{"compound": "freestanding (010)-oriented monoclinic ZrO2 (P21/c) thin film with a thickness of 6 cation layers", "system": "2×1 surface cell, no adsorbates", "method": "one-shot HSE06 on r2SCAN+rVV10 orbitals and geometries", "remark": "not checked against measurements", "specific surface energy (mean of both faces) [J/m2]": 1.29, "total energy relative to the bulk m-phase (P21/c) [meV per cation]": 361.1}
{"compound": "a free-standing (001) film of 6 cation layers cut from tetragonal (P42/nmc) Hf0.5Zr0.5O2", "system": "indexed on a 3.6 × 3.6 × 5.2 Å cell, Hf and Zr in alternate planes, with 2 NH3 taken up on each face per 26 Å² cell", "method": "HSE06 on r2SCAN+rVV10 geometries", "remark": "not checked against measurements; it may have no barrier to the lower form; only metastable", "specific surface energy (mean of both faces, relative to the crystal and free NH3 at 0 K) [J/m2]": 0.64, "relative energy (references: bulk monoclinic P21/c and free NH3, 0 K) [meV per cation]": 294.4, "energy of adsorption on the initially bare film, per NH3 (negative when energetically favoured) [eV]": -0.528}